First-principles data

When a surface Co atom (bonded to 9 Co, and to O of the adsorbate; 0.2 Å above the adsorbate-free surface's top heavy atom) beside intact adsorbed MeSO3H on bare (0001)-oriented cobalt surface (coverage 1.19 × 10¹⁴ cm⁻²) is calculated with RPBE ΔSCF on r2SCAN+rVV10 geometries (remark: its lab check passed, but had no case like this; at best metastable, as a reacted form is lower; about the mean of a spin-split line), the XPS chemical shift of Co 2p3/2 from the substrate component is -0.17 eV.
We ran r2SCAN ΔSCF on r2SCAN+rVV10 geometries on an N atom (in NH2; bonded to 2 H, and to 2 Ga of the surface) of the adsorbed product of the step NH3 → NH2* + H* (NH3 dissociates at a bond to H) on pristine GaN(10-10) (coverage 1.01 × 10¹⁴ cm⁻²) (remark: its lab check passed, but had no case like this; the product may have lower forms) and found that its E_B(N 1s) (adsorbate-free surface E_vac = 0, calibrated to one experimental line) is 403.62 eV, its XPS chemical shift of N 1s from the substrate component is 1.83 eV, its initial-state component of the N 1s binding energy shift with respect to the substrate line is 0.73 eV and its core-hole screening contribution to the N 1s BE shift relative to the substrate signal is 1.10 eV.